First-principles data

Pd₉Ca₂Sb₄ in P3̄m1
functional: HSE
near-Fermi-level density of states (DOS, window half-width ≈ 0.4 eV): 0.358 states/eV per atom

SnAl₅Ca₂Sr₃ in P6̄m2, neutral V(Sr) center (5-fold site), periodic cell with 33 atoms
functional: HSE
near-Fermi-level density of states (DOS, window half-width ≈ 0.4 eV): 0.360 states/eV per atom

ordered Sn₀.₁Ge₀.₉ in Cm, P(Ge) center (site 4 of 5), substitution level 1/27
functional: WC
near-Fermi-level density of states (DOS, window half-width ≈ 0.4 eV): 0.159 states/eV per atom

inverse trirutile V₂WO₆, Cl(O) center (site 1 of 2), substitution level 1/24
functional: r2SCAN+rVV10
near-Fermi-level density of states (DOS, window half-width ≈ 0.4 eV): 0.293 states/eV per atom
spin polarization near the Fermi level: 95.41 %
M_tot per cell: 17 μB
largest atomic spin magnetic moment: 1.667 μB

Al₃Pt₂ in P3̄m1
functional: HSEsol
near-Fermi-level density of states (DOS, window half-width ≈ 0.4 eV): 0.154 states/eV per atom

Hf3Ta4NbC8 in Cm
functional: LDA
near-Fermi-level density of states (DOS, window half-width ≈ 0.4 eV): 0.286 states/eV per atom

Zn₄Ag₃MgBa₂ in P4̄m2, neutral V(Ag) center (4-fold site), periodic cell with 30 atoms
functional: SOGGA
near-Fermi-level density of states (DOS, window half-width ≈ 0.4 eV): 0.582 states/eV per atom

Ge₇Si₄C in Cm, neutral Ge(Si) center (site 4 of 4), periodic cell with 36 atoms
functional: GFN1-xTB (tight binding)
remark: doubtful: the cells may differ in a second way, such as a distortion that only some of them made, so their differences needn't come from the stated change
near-Fermi-level density of states (DOS, window half-width ≈ 0.4 eV): 0.166 states/eV per atom

ScY₄P₅ in I4/m, neutral Liᵢ center, periodic cell with 30 atoms
functional: vdW-DF2
near-Fermi-level density of states (DOS, window half-width ≈ 0.4 eV): 0.134 states/eV per atom

Al5GaP2As4 in C2
functional: r²SCAN
near-Fermi-level density of states (DOS, window half-width ≈ 0.4 eV): 0.349 states/eV per atom
shear modulus (VRH average): 42.20 GPa
Hill Young's modulus EH: 110.0 GPa
energy of mixing ΔE_mix (reference states: Al₃PAs₂ and Ga₃PAs₂, both in space group Immm): 6.499 meV atom⁻¹
Poisson's ratio νH in the Hill approximation: 0.303
longitudinal sound velocity vl (polycrystalline): 5.798 km s⁻¹

La₈P₃NS₃ in R3̄m
functional: r²SCAN
near-Fermi-level density of states (DOS, window half-width ≈ 0.4 eV): 0.602 states/eV per atom

Ca3Pd7Ag2 in C2/m, neutral Ag interstitial, 36-atom cell
functional: HSE12s
near-Fermi-level density of states (DOS, window half-width ≈ 0.4 eV): 0.256 states/eV per atom

HfNb2VN4 in P3m1, neutral N vacancy (next to 3 Hf, 1 N and 3 V), 32-atom cell
functional: r²SCAN
near-Fermi-level density of states (DOS, window half-width ≈ 0.4 eV): 0.362 states/eV per atom

Ta4RhSn in I422
functional: optPBE-vdW
near-Fermi-level density of states (DOS, window half-width ≈ 0.4 eV): 0.899 states/eV per atom

AgCu₃Pd₆Sr₂ in P6̄m2
functional: r²SCAN
near-Fermi-level density of states (DOS, window half-width ≈ 0.4 eV): 0.431 states/eV per atom
energy of mixing ΔE_mix (reference states: SrPd₃Cu₂ and SrPd₃Ag₂, both in space group P6/mmm): 11.46 meV atom⁻¹

MgIn8Bi6 in R-3, neutral In interstitial, 30-atom cell
functional: r²SCAN
near-Fermi-level density of states (DOS, window half-width ≈ 0.4 eV): 0.412 states/eV per atom